Calculated properties

beta-gallium oxide (space group C2/m), V_Ga, charge 0, spin 1/2, on the Ga site with 4 O at a mean 1.84 Å, about C1 symmetry, nucleus: Ga with 6 O at 1.92 to 2.20 Å, 2.2 Å from the atom with the most spin | r2SCAN on HSE06 geometries (remark: this charge is never the stable one; the isotropic part lacks core polarization; in a test radical the isotropic part was over 25% off the all-electron value) | isotropic ⁶⁹Ga hyperfine coupling a -20.8 MHz | axial ⁶⁹Ga hyperfine coupling b (A∥ = a + 2b) 0.40 MHz
wurtzite gallium nitride (space group P6_3mc), V_Ga-As_N, charge -2, spin 1/2, about Cs symmetry, nucleus: Ga with 4 N at 1.94 to 1.95 Å, 5.41 Å from the atom with the most spin, mean of 2 alike | DD-PBE0 on HSE06 geometries (remark: the isotropic part lacks core polarization) | isotropic ⁶⁹Ga hyperfine coupling a 14.2 MHz | axial ⁶⁹Ga hyperfine coupling b (A∥ = a + 2b) 1.46 MHz
monoclinic IGZO (space group P2/m), V_Zn-Mg_Zn, Ga and Zn ordered in rows, charge -1, spin 1/2, about C1 symmetry, nucleus: Ga with 5 O at 1.87 to 2.15 Å, 1.89 Å from the atom with the most spin | r2SCAN on HSE06 geometries (remark: this charge is never the stable one; the isotropic part lacks core polarization; in a test radical the isotropic part was over 25% off the all-electron value) | isotropic ⁶⁹Ga hyperfine coupling a -97.2 MHz | axial ⁶⁹Ga hyperfine coupling b (A∥ = a + 2b) -1.16 MHz